At the LDA level, Ta substituting for Mo in MnMoO4 (space group P2/c) (1 in 4) (remark: not the ground state; doubtful: the moment doesn't fit the electron count, so bands are partly filled on this k-mesh) shows a total spin magnetic moment of the cell of 10.01 Bohr magnetons and a largest local spin magnetic moment μ_spin of 2.099 Bohr magnetons.
According to PBE, a neutral Hf vacancy in HfZrO4 (space group P-4m2) (24-atom cell, from the pure elements) (remark: doubtful: it includes the strain energy of another functional's geometry) has an E_f of 16.06 eV.
At the WC level, the (001) surface of TaW2 (space group Fmmm) (6.8 Å film) shows a calculated bandgap of 0.00 eV.
Experiment gives bulk AlN (2H, P63mc) a band gap of 6.2 eV (direct). At the WC level, the AlN (110) surface (space group Fm-3m, #225) (21.5 Å film) shows a calculated bandgap of 1.27 eV.
When bulk In2O3 (Ia-3) is measured, the band gap is 2.7 eV. At the HSE06@PBE level, the corundum-type In2O3 (0001) surface (7.4 Å film) shows a calculated smallest direct gap of 2.838 eV.
At the AM05 level, neutral Va(Se) (site 2 of 2) in KNaLi2Se2 (space group P4mm, #99) (24-atom cell, from the pure elements) (remark: doubtful: it includes the strain energy of another functional's geometry) shows an E_f of 4.08 eV.
According to LDA, the wurtzite SiGe (11-20) surface (space group P6_3mc, #186) (11.9 Å film, hydrogen-capped) has an E_vac − E_CBM of 3.50 eV.
At the optB86b-vdW level, a two-dimensional (2D) nanosheet of HfSnS2Se2 (space group Pm, #6) (1 layer) (remark: doubtful: it includes the strain energy of another functional's geometry) shows a heat of formation of -0.87 eV/atom.
According to SevenNet-0 (machine-learned potential), In2Ga2AlAs5 (space group R3m, #160) has a volume of 26.1 Å³ per atom.
At the PET-OMat-S (machine-learned potential) level, LuScOs4 (space group P6_3mc, #186) shows a bulk modulus B_0 of 224 GPa.
At the SevenNet-l3i5 (machine-learned potential) level, CoNi3O6 (space group R3) shows a volume of 9.3 Å³ per atom.
At the PBE level, Ge(Si) (next to 3 Co, 6 Si and 1 Ti) in TiCoNiSi6 (space group P3m1, #156) (1 in 24) shows an energy of substitution of 0.62 eV.
At the PBE level, Ag3Pt (space group Pm-3m) shows a volume of 17.3 Å³ per atom.
At the PBE level, AlB2-type ZrB2 shows a density of states N(E) averaged over approximately E_F ± 0.4 eV of 0.092 states/eV per atom.
At the optB88-vdW level, Ca3NSb (space group Pm-3m, #221) shows a largest normal-mode wavenumber at the simulation cell's Brillouin-zone center of 444.5 cm-1.
According to HSE06@PBE, K(Na) in antifluorite Na2Se (1 in 32) has a calculated largest energy gap near the Fermi level of 2.861 eV and a calculated energy separation between the highest filled and lowest empty states of 2.861 eV.